First-principles data

Within r2SCAN meta-GGA, an In atom (bonded to 5 O; 3.00 Å from the defect) at an O vacancy holding one H (charge -1; as H on metal; the missing O was bonded to 2 Ga and 1 Zn; nearest metals Zn at 1.5 Å, Ga at 1.7 Å, Ga at 2.1 Å, In at 3.3 Å and In at 3.8 Å) in reduced-density amorphous InGaZnO₄ (ρ = 5.24 g cm⁻³) (remark: such values missed their lab check, which had only other elements; a learned potential made the glass; metals trap two of the electrons, and in HSE06 such forms are almost never as stable as charge +1; the sign means little, as η is near 1) is found to have a quadrupole coupling C_Q of ¹¹⁵In of -243 MHz and a field-gradient asymmetry η of 0.94.
Within r2SCAN meta-GGA, an In atom (bonded to 5 O; to 6 O without the defect; 3.01 Å from the defect) at interstitial H (charge +1; as a hydroxyl; nearest metals Ga at 2.4 Å, Zn at 2.6 Å, Zn at 2.8 Å, Ga at 2.8 Å and In at 3.0 Å) in amorphous 1:1:2 indium-gallium-zinc oxide (remark: such values missed their lab check, which had only other elements; a learned potential made the glass) is found to have a quadrupole coupling C_Q of ¹¹⁵In of 318 MHz and a field-gradient asymmetry η of 0.33.
Within r2SCAN meta-GGA, an In atom (with a share of the trapped electrons; neighbours O at 2.08, 2.16, 2.30 and 2.34 Å; nearest metal Ga at 3.25 Å; 1.74 Å from the defect) at an O vacancy (charge 0; the missing O was bonded to 4 In; nearest metals In at 1.7 Å, In at 2.3 Å, In at 2.6 Å, In at 2.7 Å and Ga at 3.4 Å) in amorphous 10:1:1 indium-gallium-zinc oxide (remark: such values missed their lab check, which had only other elements; a learned potential made the glass; it may ionize in a larger cell; the sign means little, as η is near 1) is found to have a quadrupole coupling C_Q of ¹¹⁵In of -192 MHz and a field-gradient asymmetry η of 0.89.
An In atom (bonded to 5 O at 2.06 to 2.23 Å) in amorphous InZnO_x (In/Zn = 1/2) (defect-free quenched configuration #2) was studied in LAK on r2SCAN geometries (remark: such values missed their lab check, which had only other elements; a learned potential made the glass), where its quadrupole coupling C_Q of ¹¹⁵In equals -110 MHz.
An In atom (bonded to 5 O at 2.07 to 2.18 Å) (the higher in coupling of 2 such) in amorphous 3:1:2 indium-gallium-zinc oxide (defect-free quenched configuration #5) was studied in r2SCAN meta-GGA (remark: such values missed their lab check, which had only other elements; a learned potential made the glass), where its quadrupole coupling C_Q of ¹¹⁵In equals 205 MHz and its field-gradient asymmetry η equals 0.56.
An In atom (bonded to 6 O; 3.84 Å from the defect) at interstitial H (charge -1; as H on metal; nearest metals Ga at 1.5 Å, In at 2.3 Å, In at 2.5 Å, In at 3.3 Å and Ga at 3.4 Å) in amorphous InGaO_x (In/Ga = 3/1) was studied in LAK on r2SCAN geometries (remark: such values missed their lab check, which had only other elements; a learned potential made the glass; usually not the lowest form at this charge; includes a lasting rearrangement of the glass), where its quadrupole coupling C_Q of ¹¹⁵In equals -129 MHz.
An In atom (bonded to 6 O; 2.90 Å from the defect) (the higher in coupling of 2 such) at interstitial H (charge -1; as a hydroxyl; nearest metals In at 2.9 Å, In at 2.9 Å, In at 2.9 Å, In at 3.0 Å and In at 3.0 Å) in In₂O₃ with an amorphous structure was studied in HSE06 on r2SCAN geometries (remark: such values missed their lab check, which had only other elements; a learned potential made the glass; it may ionize in a larger cell; metals trap two of the electrons, and in HSE06 such forms are almost never as stable as charge +1; includes a lasting rearrangement of the glass; the sign means little, as η is near 1), where its quadrupole coupling C_Q of ¹¹⁵In equals 233 MHz.
Within r2SCAN meta-GGA, an In atom (bonded to 5 O at 2.07 to 2.16 Å) in amorphous 2:1:1 indium-gallium-zinc oxide (defect-free quenched configuration #6) (remark: such values missed their lab check, which had only other elements; a learned potential made the glass) is found to have a quadrupole coupling C_Q of ¹¹⁵In of 196 MHz and a field-gradient asymmetry η of 0.56.